Task: estimate the rev-vdW-DF2 result for substitutional Pd on the Si site 0.5 Å below the Si/Ti-terminated C54-TiSi2(131) surface (shortest axis a, longest axis c) (remark: this method missed its lab check on pure metals).
Answer: substitutional formation energy E_form (Pd supplied by solid palladium, Si removed to solid silicon) -0.11 eV and impurity segregation energy, E(this site) − E(same site type 4.6 Å deep) -1.24 eV